{"formula": "ZnInAsTe", "sg": "R3m", "xc": "HSE06, on the structure from r2SCANh, of the electrons alone, at long wavelengths", "refractive index from the HSE06 hybrid functional": 3.070, "HSE06 birefringence": 0.041}
{"formula": "rhombohedral CdNi2TeO6", "sg": "R3", "xc": "HSE06, on the structure from r2SCAN+U, of the electrons alone, at long wavelengths", "refractive index from the HSE06 hybrid functional": 2.053, "HSE06 birefringence": 0.024}
{"formula": "pyroxene-type BiGaO3", "xc": "HSE06, on the structure from r2SCANh, of the electrons alone, at long wavelengths", "refractive index from the HSE06 hybrid functional": 2.118, "HSE06 birefringence": 0.113}